Ni3AlZn2Ga [C2/m] (-0.8% (010) biaxial strain) was studied in DFT-r2SCAN, where its atomic volume equals 12.9 Å^3/atom.